- gas-phase dissociation Ti(OtBu) → Ti + OtBu: r2SCAN-D4//ωB97X-D3(BJ) (remark: not checked against measurements; a ground state's spin is unsure) bond cleavage energy at 0 K 4.39 eV
- gas-phase dissociation GeCl3(NEt2) → GeCl3 + NEt2: r2SCAN-D4//ωB97X-D3(BJ) (remark: not checked against measurements) bond cleavage energy at 0 K 2.71 eV
- the gas-phase dissociation ScMe2(OH) → ScMe2 + OH: ωB97M-V//ωB97X-D3(BJ) (remark: not checked against measurements) bond cleavage energy at 0 K 5.52 eV
- Mg(OH) + H channel of gas-phase MgH(OH) dissociation: ωB97M-V//ωB97X-D3(BJ) (remark: not checked against measurements) bond cleavage energy at 0 K 3.08 eV
- the gas-phase dissociation TaO(OMe)2 → Ta(OMe)2 + O: PBE0-D3(BJ)//ωB97X-D3(BJ) (remark: not checked against measurements; a ground state's spin is unsure) bond cleavage energy at 0 K 7.74 eV
- the gas-phase dissociation GeCl2(NMe2) → GeCl(NMe2) + Cl: B2GP-PLYP-D3(BJ)//ωB97X-D3(BJ) (remark: not checked against measurements) bond cleavage energy at 0 K 1.94 eV
- gas-phase dissociation CoCp(CO)(PH3) → Co(CO)(PH3) + Cp: r2SCAN-D4//ωB97X-D3(BJ) (remark: not checked against measurements) bond cleavage energy at 0 K 3.63 eV
- WBr + O channel of gas-phase WOBr dissociation: ωB97M-V//ωB97X-D3(BJ) (remark: not checked against measurements) bond cleavage energy at 0 K 7.43 eV
- gas-phase dissociation RhCp(CO)(NMe3) → RhCp(NMe3) + CO: ωB97M-V//ωB97X-D3(BJ) (remark: not checked against measurements) bond cleavage energy at 0 K 2.01 eV
- gas-phase dissociation GeMe2(CF3) → GeMe2 + CF3: r2SCAN-D4//ωB97X-D3(BJ) (remark: not checked against measurements; a structure keeps a stray imaginary mode) bond cleavage energy at 0 K 2.14 eV
- the gas-phase dissociation ScHCl2 → ScHCl + Cl: CCSD(T)//ωB97X-D3(BJ) (remark: not checked against measurements) bond cleavage energy at 0 K 5.34 eV
- unimolecular gas-phase decomposition of W(CO)(NO) to W(CO) + NO: PBE0-D3(BJ)//ωB97X-D3(BJ) (remark: not checked against measurements; a ground state's spin is unsure) bond cleavage energy at 0 K 3.48 eV
- gas-phase dissociation TiCp(OH) → TiCp + OH: PBE0-D3(BJ)//ωB97X-D3(BJ) (remark: not checked against measurements; a ground state's spin is unsure) bond cleavage energy at 0 K 5.35 eV
- the gas-phase dissociation Sn(dmamp)2 → Sn(dmamp) + dmamp, dmamp: 1-dimethylamino-2-methyl-2-propoxo: ωB97M-V//ωB97X-D3(BJ) (remark: not checked against measurements) bond cleavage energy at 0 K 4.09 eV
- Ta(NH2) + F channel of gas-phase TaF(NH2) dissociation: B2GP-PLYP-D3(BJ)//ωB97X-D3(BJ) (remark: not checked against measurements; a ground state's spin is unsure; spin-contaminated) bond cleavage energy at 0 K 6.54 eV
- homolytic cleavage of the Zn–Cl bond in gaseous ZnCl: PBE0-D3(BJ)//ωB97X-D3(BJ) (remark: not checked against measurements) bond cleavage energy at 0 K 2.22 eV
- gas-phase dissociation PH2(NHMe) → PH2 + NHMe: ωB97M-V//ωB97X-D3(BJ) (remark: not checked against measurements) bond cleavage energy at 0 K 3.09 eV
- gas-phase dissociation IrCp(CO)(SMe2) → IrCp(CO) + Me2S: PBE0-D3(BJ)//ωB97X-D3(BJ) (remark: not checked against measurements; a ground state's spin is unsure) bond cleavage energy at 0 K 2.21 eV
- the gas-phase dissociation CuF(dmap) → CuF + dmap, dmap: 1-dimethylamino-2-propoxo: r2SCAN-D4//ωB97X-D3(BJ) (remark: not checked against measurements) bond cleavage energy at 0 K 3.59 eV
- gas-phase dissociation SnCl3(NHtBu) → SnCl3 + NHtBu: B2GP-PLYP-D3(BJ)//ωB97X-D3(BJ) (remark: not checked against measurements) bond cleavage energy at 0 K 2.92 eV
- gas-phase dissociation SiMe3F → SiMe2F + CH3: ωB97M-V//ωB97X-D3(BJ) (remark: not checked against measurements) bond cleavage energy at 0 K 4.13 eV
- gas-phase dissociation RhCp(CO)(PH3) → Rh(CO)(PH3) + Cp: ωB97M-V//ωB97X-D3(BJ) (remark: not checked against measurements) bond cleavage energy at 0 K 3.41 eV
- the gas-phase dissociation nPrSH → CH2CH2SH + CH3, parent molecule: 1-propanethiol: B2GP-PLYP-D3(BJ)//ωB97X-D3(BJ) (remark: not checked against measurements) bond cleavage energy at 0 K 3.65 eV
- gas-phase dissociation BCl3(OMe2) → BCl2(OMe2) + Cl: CCSD(T)//ωB97X-D3(BJ) (remark: not checked against measurements) bond cleavage energy at 0 K 4.93 eV